compound, space group, method, computed Eg^dir − Eg (mBJ) [eV]
rhombohedral As3LaLi6, "R3m, No. 160", mBJ, 0.50
tetragonal BiCaK, "P4/nmm, No. 129", mBJ, 0.14